First-principles data

[r²SCAN on r²SCAN+rVV10 geometries] a vacancy of O at the 180° domain wall on (110) in tetragonal PbTiO3, with a and b clamped to SrTiO3, charge +2, defect at (0.5, 0.5, 0) of the non-polar parent's cell, one defect per 91 Å² of wall (remark: not checked against measurements; uncorrected for its images' field, which can attract the wall): binding energy to the wall (positive if they attract) = 0.279 eV, size of its energy difference between the two domains = 0.001 eV
[PBEsol on r²SCAN+rVV10 geometries] Ba vacancy at the 180° domain wall on (100) in tetragonal BaTiO3, a and b constrained to SrTiO3 substrate values, total defect charge q = -2, defect at x, y, z = (0, 0, 0) in the non-polar parent phase cell, one per 65 Å² of wall area (remark: not checked against measurements; uncorrected for its images' field, which can attract the wall): binding energy to the wall (positive if they attract) = 0.012 eV
[PBEsol on r²SCAN+rVV10 geometries] N on the O sublattice at the 180° domain boundary on (010) in polar orthorhombic HfO2 (Pca2_1, No. 29), with the tetragonal pattern reversed and the polar layers in register, which is locally Pbca, at -2% biaxial strain across the polar axis, charge -1, defect at (0.25, 0.75, 0.25) of the non-polar parent's cell, 3-fold O site, one defect per 52 Å² of wall (remark: not checked against measurements; uncorrected for its images' field, which can attract the wall): binding energy to the wall (positive if they attract) = 0.034 eV, size of its energy difference between the two domains = 0.001 eV
[PBEsol on r²SCAN+rVV10 geometries] Mg in place of Hf at the 180° domain wall on (100) in polar orthorhombic (Pca21) HfO2, with the tetragonal pattern kept and the polar layers in register, charge -2, defect at (0, 0, 0) of the non-polar parent's cell, one defect per 51 Å² of wall (remark: not checked against measurements; the fixed cell favours places midway through a step; uncorrected for its images' field, which can attract the wall): binding energy to the wall (positive if they attract) = 0.021 eV
[HSE06 on r²SCAN+rVV10 geometries] N in place of O at the head-to-tail 90° domain wall on (101) in tetragonal PbTiO3, charge -1, defect at (0.5, 0.5, 0) of the non-polar parent's cell, one defect per 89 Å² of wall (remark: not checked against measurements; the periodic cell distorts the wall's potential step; uncorrected for its images' field, which can attract the wall): binding energy to the wall (positive if they attract) = 0.039 eV, size of its energy difference between the two domains = 0.027 eV
[r²SCAN+rVV10] V_O at the 180° domain wall parallel to (010) in the polar orthorhombic Pca2₁ phase of HfO2, with the tetragonal pattern kept and the polar layers in register, at -1% biaxial strain across the polar axis, charge 0, defect at (0.25, 0.25, 0.25) of the non-polar parent's cell, 4-fold O site, one defect per 53 Å² of wall (remark: not checked against measurements): binding energy to the wall (positive if they attract) = -0.002 eV, size of its energy difference between the two domains = 0.000 eV
[r²SCAN+rVV10] Yb_Ga at the 180° domain wall parallel to (21-30) in hexagonal wurtzite GaN, IDB*-type boundary kinked every 2½ cells, advancing by displacement of its kinks, defect in the 0 charge state, 87 Å² of wall per defect (remark: not checked against measurements): binding energy to the wall (positive if they attract) = 0.121 eV, size of its energy difference between the two domains = 0.000 eV